We ran r²SCAN+rVV10 on K₄Bi₂Si₂O₁₃C₂ (R3̄m) and found that its me* is 0.83 m0.
When Ta₂La₃LiO₈F₄ (I4₁/a) is calculated with r²SCAN, the V/N is 14.1 Å^3/atom.
When PtMg₂O₄ (I4̄2d) is calculated with r²SCAN, the K0 is 161 GPa.
When InHgTlTe₄ (I4̄) is calculated with HSE, the calculated band gap is 0.73 eV.
When Si₂AsH₄ (R3̄) is calculated with r²SCAN, the K0 is 4 GPa.
We ran r²SCAN on Gd3AlO (Pm-3m) and found that its shear elastic modulus is 50 GPa and its tensile modulus is 126 GPa.
When Pt₂OsMo₃ (P2₁/m) is calculated with r²SCAN, the ρ is 15.99 g/cc, the energy relative to competing phases is -41 meV atom⁻¹, the E_coh is 6.32 eV per atom and the N(EF) is 0.47 per eV per atom.
When Co₂TcO₇H₃ (P3̄) is calculated with r²SCAN+U+rVV10, the E_form is -1.30 eV per atom.
When MgSrO₂ (Pnma) is calculated with r²SCAN, the shear elastic modulus is 47 GPa and the tensile modulus is 113 GPa.
When Nb₉O (P3̄m1) is calculated with r²SCAN, the E_form is -0.40 eV per atom.
We ran HSE on In₆Pd₇IrMgLi₉ (P2) and found that its calculated band gap is 0.00 eV.
We ran the study of adsorption in HSE06 (starting from r²SCAN's structures) on the (010) surface of Ta3Ru8Al7 (Cmmm) and found that its hydrogen adsorption energy calculated with the HSE06 hybrid functional is -0.20 eV, its CO adsorption energy (HSE06) is -0.58 eV and its HSE06 adsorption energy difference E_ads(H) − E_ads(CO) is 0.38 eV.
We ran r²SCAN+rVV10 on W₁₆NbTa₁₅O₈₇Te (R3m) and found that its E_form is -2.61 eV per atom.
When BaSe₃S₄ (P1̄) is calculated with r²SCAN+rVV10, the surface energy weighted by Wulff facet area fractions is 0.29 J/m², the fraction of the Wulff shape covered by the predominant {hkl} family is 14 %, the flatness of the Wulff construction is 1.14, the equilibrium crystal shape (ECS) elongation is 1.29, the Wulff shape sphericity Ψ is 0.92 and the formation energy of a 5 nm nanoparticle is -0.542 eV per atom.
When LaNi4Ir (Cmmm) is calculated with r²SCAN, the ρ is 10.65 g/cc, the energy relative to competing phases is 3 meV atom⁻¹, the E_coh is 5.26 eV per atom and the N(EF) is 0.80 per eV per atom.
We ran band alignment (HSE06, as a correction to r²SCAN+rVV10) on the (100) surface of MgCdSe2 (P-4m2) (against: water) (remark: from the mean of two faces 0.3 eV apart) and found that its height of the HSE06 conduction band edge above the water reduction level at pH 7 is 0.06 eV, its VBM offset below the O₂/H₂O redox level at pH 7 (HSE06) is 1.31 eV and its min(HER margin, OER margin) at pH = 7 (HSE06, most stable surface) is 0.06 eV.
When Pt₄₅Zr₆Sc₁₂Y (R3m) is calculated with r²SCAN, the V/N is 16.4 Å^3/atom.
When BaTiTeO6 (P-31c) is calculated with HSE, the calculated band gap is 4.29 eV.
We ran r²SCAN on Zr₂ScN (R3m) and found that its magnetic moment is 0.00 μB per atom.
When V₅Si₁₆ (C2) is calculated with r²SCAN, the ρ is 3.83 g/cc, the E_coh is 4.78 eV per atom and the N(EF) is 0.322 per eV per atom.
We ran r²SCAN on Hf₃Mg₂N (R3m) and found that its V/N is 19.1 Å^3/atom.
We ran r²SCAN on the (111) face of GaCo₃Ta₃SiAs (C222) (ISPIN = 1) (remark: may be polar) and found that its surface energy σ is 2.79 J/m².
When the (102) face of Ir₂Sb₂TeS (P2₁) is calculated with r²SCAN+rVV10, the surface energy σ is 0.92 J/m².
When Pt₂NiSi₆ (P3̄m1) is calculated with r²SCAN, the magnetic moment is 0.00 μB per atom.
We ran r²SCAN on Nb2Re4Ni6P11S2 (R3m) and found that its V/N is 14.2 Å^3/atom.
We ran r²SCAN on ThCoGa (C2/m) and found that its shear elastic modulus is 47.9 GPa and its tensile modulus is 125 GPa.
We ran r²SCAN on the (101̄0) face of V₄Cr₂N₇ (P6̄m2) and found that its surface energy σ is 2.71 J/m².
When TiClF3 (I41/a) is calculated with r²SCAN, the K0 is 7 GPa.
When the (101) face of anatase TiO₂ (I4₁/amd) is calculated with r²SCAN, the surface energy σ is 0.67 J/m². When TiO2 (anatase, I41/amd) is measured, the mean surface energy is 0.74 J/m² (anhydrous surface).
We ran r²SCAN on Hf₂CsN₃ (P6₃/mmc) and found that its shear elastic modulus is 76 GPa and its tensile modulus is 194 GPa.
We ran HSE on Ba₇SiO₁₃B₃Br (P6₃mc) and found that its calculated band gap is 6.07 eV.
When the (110) face of AlGaCu (F4̄3m) is calculated with r²SCAN, the vacuum work function is 4.63 eV.